First-principles data

Formula; Symmetry; Case; Functional; Remark; Result
TaNb3As2Bi2; Cm; -1.5% biaxial strain in the (010) plane; GGA-PBEsol; -; "longest distance from Ta to its first shell of neighbours 2.876 Å; strain normal to the (010) plane 1.716 %"
ordered Mo0.25W0.75Te2; Imm2; under uniaxial strain of -2.25% in the [001] direction, other dimensions fixed; r²SCAN; doubtful; mean electron mass 0.42 m_e